* hydroxylated (-111) surface of monoclinic HfO2, bearing 2.3 terminal and 2.3 bridging OH groups per square nanometre, reaction O-H* + (O)2Hf(NEtMe)2* → (O)3Hf(NEtMe)* + HNEtMe (later ligand exchange; following O-H* + Hf(NEtMe)4 → O-Hf(NEtMe)3* + HNEtMe and then O-H* + O-Hf(NEtMe)3* → (O)2Hf(NEtMe)2* + HNEtMe; the grafted Hf is bonded to three O of the surface), periodic surface cell, 1.31 nm²: transition-state theory on rev-vdW-DF2//r2SCAN+rVV10 (remark: r2SCAN+rVV10 missed its lab check on barriers; a lower path may exist; the products lie above the transition state) log10 of the rate constant of crossing the barrier in s⁻¹ (100 °C) -1.0, log10 of the rate constant of crossing the barrier in s⁻¹ (200 °C) 1.9, log10 of the rate constant of crossing the barrier in s⁻¹ (300 °C) 3.8, log10 of the rate constant of crossing the barrier in s⁻¹ (400 °C) 5.1
* H-terminated Si0.5Ge0.5(100)-(2×1) with one H per dimer atom, reaction Si-H* + GaMe3 → Si-GaMe2* + CH4 (ligand exchange on a hydrogen-ended surface), periodic surface cell, 1.22 nm²: transition-state theory on r2SCAN+rVV10 (remark: not checked against measurements; one random arrangement of the alloy) log10 of the rate constant of crossing the barrier in s⁻¹ (from the adsorbed state, 300 °C) 3.2, log10 of the rate constant of crossing the barrier in s⁻¹ (from the adsorbed state, 400 °C) 4.5
* Si(001) 2×1 surface, H-terminated away from the reaction site, with one C atom in the nearest top-layer site of the same kind not bonded to the reaction site, reaction Ge2H6(g) → GeH3* + GeH3* (dissociative adsorption) at the two atoms of one dimer (bare Si and bare Si), periodic surface cell, 2.36 nm²: transition-state theory on HSE06-D3(BJ)//r2SCAN+rVV10 (remark: r2SCAN+rVV10 missed its lab check on barriers; a lower path may exist) log10 of the rate constant of crossing the barrier in s⁻¹ (from the adsorbed state, 800 °C) 10.3, log10 of the rate constant of crossing the barrier in s⁻¹ (from the adsorbed state, 1000 °C) 10.7
* alpha-cristobalite SiO2 (101) surface, single silanol coverage 4.9 /nm², reaction O-AlMeCl* + H2O + H2O → O-AlCl(OH)* + CH4 + H2O (co-reactant's ligand exchange; following O-H* + AlMe2Cl → O-AlMeCl* + CH4; the grafted Al is bonded to one O and one OH of the surface), periodic surface cell, 1.63 nm²: transition-state theory on ωB97M-V//r2SCAN+rVV10 (remark: r2SCAN+rVV10 missed its lab check on barriers) log10 of the rate constant of crossing the barrier in s⁻¹ (from the adsorbed state, 100 °C) -2.7, log10 of the rate constant of crossing the barrier in s⁻¹ (from the adsorbed state, 200 °C) 0.4, log10 of the rate constant of crossing the barrier in s⁻¹ (from the adsorbed state, 300 °C) 2.4, log10 of the rate constant of crossing the barrier in s⁻¹ (from the adsorbed state, 400 °C) 3.8
* hydrogen-passivated silicon (001) 2×1 surface at −3.0% strain parallel to the surface, reaction Ge2H6(g) + H* → GeH3* + GeH4(g) (exchange with a surface group; the two bonds swap partners) at a surface Si atom, periodic surface cell, 2.22 nm²: transition-state theory on HSE06-D3(BJ)//r2SCAN+rVV10 (remark: not checked against measurements; a lower path may exist) log10 of the rate constant of crossing the barrier in s⁻¹ (from the adsorbed state, 800 °C) 1.0, log10 of the rate constant of crossing the barrier in s⁻¹ (from the adsorbed state, 1000 °C) 2.9
* β-Si3N4 (0001) surface with NH2 and NH densities of 6.0 and 6.0 nm⁻², respectively, reaction N-H* + AlCl3 → N-AlCl2* + HCl (first ligand exchange), periodic surface cell, 1.50 nm²: transition-state theory on HSE06-D3(BJ)//r2SCAN+rVV10 (remark: r2SCAN+rVV10 missed its lab check on barriers; the products lie above the transition state; the saddle may be that of another motion) log10 of the rate constant of crossing the barrier in s⁻¹ (from the adsorbed state, 100 °C) -4.2, log10 of the rate constant of crossing the barrier in s⁻¹ (from the adsorbed state, 200 °C) -0.6, log10 of the rate constant of crossing the barrier in s⁻¹ (from the adsorbed state, 300 °C) 1.8, log10 of the rate constant of crossing the barrier in s⁻¹ (from the adsorbed state, 400 °C) 3.5
* clean Si(001)-2×1, with one Sb atom in the nearest like top site that isn't bonded to the site, reaction SiH2Cl2(g) → SiHCl2* + H* (dissociative adsorption) at the two atoms of one dimer (bare Si and bare Si), 2.36 nm² cell: transition-state theory on HSE06-D3(BJ)//r2SCAN+rVV10 (remark: r2SCAN+rVV10 missed its lab check on barriers) log10 of the rate constant of crossing the barrier in s⁻¹ (from the adsorbed state, 800 °C) 11.2, log10 of the rate constant of crossing the barrier in s⁻¹ (from the adsorbed state, 1000 °C) 11.4
* clean Ge(001)-(2×1) surface, reaction AsH2C(CH3)3(g) → AsHC(CH3)3* + H* (dissociative adsorption) at neighbouring atoms of two dimers in one row (bare Ge and bare Ge), periodic surface cell, 2.56 nm²: transition-state theory on r2SCAN+rVV10 (remark: this method missed its lab check on barriers) log10 of the rate constant of crossing the barrier in s⁻¹ (from the adsorbed state, 300 °C) 8.3, log10 of the rate constant of crossing the barrier in s⁻¹ (from the adsorbed state, 400 °C) 9.0, log10 of the rate constant of crossing the barrier in s⁻¹ (from the adsorbed state, 500 °C) 9.5
* GaN(0001)-(2×2) with N_ad atoms on an otherwise H-covered surface, reaction SiH3* + H* → SiH4(g) (recombinative desorption) at an adatom and the nearest rest atom (N-SiH3 and Ga-H), periodic surface cell, 1.05 nm²: transition-state theory on ωB97M-V//r2SCAN+rVV10 (remark: r2SCAN+rVV10 missed its lab check on barriers; the products lie above the transition state) log10 of the rate constant of crossing the barrier in s⁻¹ (700 °C) -3.7, log10 of the rate constant of crossing the barrier in s⁻¹ (900 °C) -0.8, log10 of the rate constant of crossing the barrier in s⁻¹ (1100 °C) 1.1
* Pt(111) with 0.9×10¹⁴ F/cm² on its terrace, etch step *PtF2 + *F → PtF3(g) (the Pt is an adatom, and takes F from the terrace), 1.07 nm^2 surface supercell: transition-state theory on r2SCAN+rVV10 (remark: not checked against measurements; its electronic state is in doubt; the products lie above the transition state) log10 of the rate constant of crossing the barrier in s⁻¹ (25 °C) 1.2, log10 of the rate constant of crossing the barrier in s⁻¹ (250 °C) 6.1, log10 of the rate constant of crossing the barrier in s⁻¹ (600 °C) 8.8
* Re(0001) with 1.0×10¹⁴ Br/cm² on its terrace, etch step *ReBr2 + *Br → ReBr3(g) (the Re is an adatom, and takes Br from the terrace), 1.05 nm^2 surface supercell: transition-state theory on r2SCAN+rVV10 (remark: not checked against measurements; the products lie above the transition state) log10 of the rate constant of crossing the barrier in s⁻¹ (from an intermediate, 25 °C) -11.1, log10 of the rate constant of crossing the barrier in s⁻¹ (from an intermediate, 250 °C) -0.9, log10 of the rate constant of crossing the barrier in s⁻¹ (from an intermediate, 600 °C) 4.5
* hydroxylated (0001) surface of α-Al2O3 with a bridging OH density of 15.3 nm⁻², reaction O-H* + SiH4 → O-SiH3* + H2 (first ligand exchange), periodic surface cell, 1.37 nm²: transition-state theory on r2SCAN+rVV10 (remark: this method missed its lab check on barriers) log10 of the rate constant of crossing the barrier in s⁻¹ (from the adsorbed state, 300 °C) -1.3, log10 of the rate constant of crossing the barrier in s⁻¹ (from the adsorbed state, 400 °C) 0.6